DFT-PBEsol predicts that a (100)-oriented film of Pt2GeSi (~7 Å thick ({110} of the parent tetragonal lattice), outermost Ge replaced by Ta) has a mean density of states in a window of roughly ±0.2 eV centred on EF of 0.453 states/eV per atom.